Computed values

MoSi2-type Ni2Ta was studied in PBEsol, harmonic, where its softest optical mode frequency at q = 0 in GGA-PBEsol (negative if unstable) equals 176 cm⁻¹, its GGA-PBEsol frequency of the top Gamma-point phonon excluding the LO shift equals 256 cm⁻¹, its min ω_ph(q) over cell-doubling q (PBEsol, < 0 if imaginary) equals -16 cm⁻¹, its most negative phonon frequency (PBEsol, 0 if no imaginary modes) equals -16 cm⁻¹ and its upper edge of the PBEsol phonon spectrum equals 271 cm⁻¹.
Within PBEsol, harmonic, AuBPt3 (P-62m) (element: Pt) is found to have a softest optical mode frequency at q = 0 in GGA-PBEsol (negative if unstable) of 20 cm⁻¹, a GGA-PBEsol frequency of the top Gamma-point phonon excluding the LO shift of 527 cm⁻¹, a min ω_ph(q) over cell-doubling q (PBEsol, < 0 if imaginary) of 14 cm⁻¹, a most negative phonon frequency (PBEsol, 0 if no imaginary modes) of 0 cm⁻¹, an upper edge of the PBEsol phonon spectrum of 645 cm⁻¹ and a mean vibrational frequency calculated with the PBEsol functional of 185 cm⁻¹.
BNi6Si2 (P-62m) was studied in PBEsol, harmonic, where its softest optical mode frequency at q = 0 in GGA-PBEsol (negative if unstable) equals 161 cm⁻¹, its GGA-PBEsol frequency of the top Gamma-point phonon excluding the LO shift equals 586 cm⁻¹, its min ω_ph(q) over cell-doubling q (PBEsol, < 0 if imaginary) equals 17 cm⁻¹, its most negative phonon frequency (PBEsol, 0 if no imaginary modes) equals 0 cm⁻¹, its upper edge of the PBEsol phonon spectrum equals 651 cm⁻¹ and its mean vibrational frequency calculated with the PBEsol functional equals 260 cm⁻¹.
Within PBEsol, harmonic, Ge2O6Sn (C2/c) is found to have a softest optical mode frequency at q = 0 in GGA-PBEsol (negative if unstable) of 58 cm⁻¹, a GGA-PBEsol frequency of the top Gamma-point phonon excluding the LO shift of 940 cm⁻¹, a min ω_ph(q) over cell-doubling q (PBEsol, < 0 if imaginary) of 4 cm⁻¹, a most negative phonon frequency (PBEsol, 0 if no imaginary modes) of 0 cm⁻¹, an upper edge of the PBEsol phonon spectrum of 960 cm⁻¹ and a mean vibrational frequency calculated with the PBEsol functional of 393 cm⁻¹.
Within PBEsol, harmonic, BiLa2N (P4/nmm) is found to have a softest optical mode frequency at q = 0 in GGA-PBEsol (negative if unstable) of 12 cm⁻¹, a GGA-PBEsol frequency of the top Gamma-point phonon excluding the LO shift of 477 cm⁻¹, a min ω_ph(q) over cell-doubling q (PBEsol, < 0 if imaginary) of -27 cm⁻¹, a most negative phonon frequency (PBEsol, 0 if no imaginary modes) of -27 cm⁻¹ and an upper edge of the PBEsol phonon spectrum of 503 cm⁻¹.
FeZn2 (Cmcm) was studied in PBEsol, harmonic, where its softest optical mode frequency at q = 0 in GGA-PBEsol (negative if unstable) equals 86 cm⁻¹, its GGA-PBEsol frequency of the top Gamma-point phonon excluding the LO shift equals 273 cm⁻¹, its min ω_ph(q) over cell-doubling q (PBEsol, < 0 if imaginary) equals 29 cm⁻¹, its most negative phonon frequency (PBEsol, 0 if no imaginary modes) equals 0 cm⁻¹, its upper edge of the PBEsol phonon spectrum equals 277 cm⁻¹ and its mean vibrational frequency calculated with the PBEsol functional equals 170 cm⁻¹.